NiRh4Ge2 in R-3m / DFT (r2SCAN) (remark: metallic, and in good metals electrons carry most of the heat) / bulk-to-shear modulus ratio: 2.41 / speed of longitudinal sound waves: 5.59 km/s / transverse speed of sound: 2.89 km/s / mean sound velocity v_m: 3.23 km/s / Debye temperature θ_D: 398 K / minimum lattice thermal conductivity κ_min: 1.1 W/(m K)